DFT results

Within LDA, the (010) surface of Pt2NiCd (C2/m) (4.1 Å film) is found to have a work function of 5.08 eV.
Within PBEsol, the (010) surface plane of Ca2 Cu1 (Pnma) (4.1 Å film) is found to have a work function of 2.78 eV.
A freestanding sheet of Ga1 S1 Se1 Tl1 (P3m1) (3 layers) was studied in LDA (remark: doubtful), where its work function equals 4.67 eV.
Substitutional germanium on the antimony site (Ge(Sb)) (next to 1 S) in a sheet of ordered Sb₂S₁.₅Te₁.₅ (1 in 8) was studied in PBE (remark: doubtful), where its work function equals 5.77 eV.
The (101̄0) surface plane of Cr1 Mo3 N4 (P3̄m1) (9.7 Å film) was studied in PBEsol (remark: doubtful), where its work function equals 4.82 eV.
Within r2SCAN, the (112̄0) surface plane of Co1 Ni1 Pt1 (P3m1) (6.6 Å film) is found to have a work function of 4.67 eV.
The (010) surface plane of Cu1 S2 Zn1 (Pmc2₁) (13.0 Å film) was studied in PBE, where its work function equals 5.65 eV.
A sheet of TaNbS4 (Cm) (2 layers) was studied in PBE, where its work function equals 6.08 eV.
The (010) surface of ZrTiSi4 (Amm2) (7.2 Å film) was studied in revPBE, where its work function equals 4.21 eV.
Within optB86b-vdW, the (001) surface plane of fcc Ir (15.3 Å film) is found to have a work function of 5.77 eV. Experimentally, it has a work function of 5.67 eV (fcc, single crystal, (001) face).
Within r2SCAN, the (101̄0) surface plane of C3 Hf2 Ti1 (P3̄m1) (11.1 Å film) is found to have a work function of 3.59 eV.
Within PW91, the (010) surface plane of Ca1 Sb2 (P2₁/m) (4.3 Å film) is found to have a work function of 4.22 eV.
The (11-20) surface of Al5AsSb4 (R3m) (6.4 Å film) was studied in PBEsol (remark: doubtful), where its work function equals 5.01 eV.
Within LDA, the (110) surface plane of Al4 Ti1 (C2/m) (9.0 Å film) is found to have a work function of 4.25 eV.
Within SCAN, the (001) surface plane of Au1 Cu1 Sn2 (Pnnm) (6.5 Å film) is found to have a work function of 4.57 eV.
A freestanding sheet of S1 Te1 Ti1 (P3m1) (2 layers) was studied in PBE (remark: doubtful), where its work function equals 5.31 eV.
Within PBE, the (0001) surface of Fe3Co2 (R-3m) (4.1 Å film) is found to have a work function of 4.38 eV.
The (110) surface plane of B2 Co1 Fe1 Ni2 (Fmm2) (3.6 Å film) was studied in PBEsol, where its work function equals 4.61 eV.
The (100) surface plane of Ni1 Pt2 Te3 (C2/m) (8.3 Å film) was studied in PBEsol, where its work function equals 4.79 eV.
The (010) surface plane of ordered Sb₂Se₀.₅Te₂.₅ (C2/m) (6.3 Å film) was studied in PBEsol, where its work function equals 4.83 eV.
The (101̄0) surface plane of NiAs-type SnCu (7.3 Å film) was studied in PBE, where its work function equals 4.19 eV.
Within LDA, a sheet of ZrTe2 (P-3m1) (1 layer) is found to have a work function of 5.12 eV.
A freestanding sheet of Mo1 Nb1 S3 Se1 (Cm) (2 layers) was studied in PBE+D3(BJ) (remark: doubtful), where its work function equals 5.97 eV.
Within optB88-vdW, the (110) surface plane of Mo3 Nb2 (C2/m) (12.7 Å film) is found to have a work function of 4.25 eV.